{"compound": "IrRh2CoAl4", "space_group": "#166", "system": "(11-20) face, 10.4 Å thick film", "method": "GGA-PBEsol", "density of states within about 0.2 eV of the Fermi level [states/eV per atom]": 0.513}
{"compound": "CuZn3InS5", "space_group": "#1", "method": "r²SCAN", "calculated widest gap near the Fermi level [eV]": 1.310, "calculated gap between filled and empty levels [eV]": 1.310}
{"compound": "Nb4AlC2As", "space_group": "#187", "system": "neutral vacancy on the Nb sublattice (site 1 of 2), supercell of 32 atoms", "method": "SG4", "density of states within about 0.4 eV of the Fermi level [states/eV per atom]": 0.383}
{"compound": "Y2Sc6O", "space_group": "#225", "system": "N atom occupying an O lattice site, 1 of 4 replaced", "method": "SevenNet-l3i5 (machine-learned potential)", "substitution energy [eV]": 2.2}
{"compound": "Ni4ZnO5", "space_group": "#71", "system": "(001) face, 14.6 Å thick film", "method": "PET-OMat-S (machine-learned potential)", "remark": "not the ground state", "surface energy [J/m2]": 1.9}
{"compound": "LaPdGe2Si", "space_group": "#107", "system": "(100) face, 11.1 Å thick film", "method": "rev-vdW-DF2", "remark": "doubtful: it includes the strain energy of another functional's geometry", "surface energy [J/m2]": 1.1}
{"compound": "GeAs2", "system": "two-dimensional crystal", "method": "r²SCAN", "ionization energy [eV]": 5.5}
{"compound": "Pd2CuSn", "space_group": "#123", "system": "Pb atom occupying a Sn lattice site, Pb doping level: 25%", "method": "BLYP", "density of states within about 0.4 eV of the Fermi level [states/eV per atom]": 0.408}
{"compound": "Pd3Au3Cu2", "space_group": "#71", "system": "(100) face, 3.9 Å thick film", "method": "r2SCAN+SOC", "remark": "doubtful: it includes the strain energy of another functional's geometry", "surface energy [J/m2]": 1.6}
{"compound": "Ba2SrCu3As3", "space_group": "#155", "method": "r²SCAN", "volume [Å³/atom]": 24}
{"compound": "In4HfTiSe6", "space_group": "Pm", "method": "rev-vdW-DF2", "volume [Å³/atom]": 26}
{"compound": "BaAg2Al", "space_group": "#194", "system": "(10-10) face, 4.0 Å thick film", "method": "r²SCAN", "density of states within about 0.2 eV of the Fermi level [states/eV per atom]": 0.833}
{"compound": "Fe4Ni5", "space_group": "#139", "method": "r²SCAN", "lattice constant a [Å]": 7.622, "lattice constant c [Å]": 3.462, "density [g/cm³]": 8.532, "mean distance to the nearest neighbour [Å]": 2.464, "shortest distance between two atoms [Å]": 2.462}
{"compound": "Zr5Ge3", "space_group": "#69", "system": "Si atom occupying a Ge lattice site (9-fold site), 1 of 12 replaced", "method": "GGA-PBEsol", "substitution energy [eV]": -0.2}
{"compound": "TiRu2Si", "system": "film, in (110) orientation,, thickness ≈ 15 Å, Sn substituted for the outermost Si", "method": "GGA-PBEsol", "work function [eV]": 4.4}
{"compound": "Fe6Ga2B", "space_group": "#189", "method": "MS-B86bl", "density of states within about 0.4 eV of the Fermi level [states/eV per atom]": 0.597, "spin polarisation near the Fermi level [%]": -43.01, "largest spin moment on one atom [μB]": 2.467}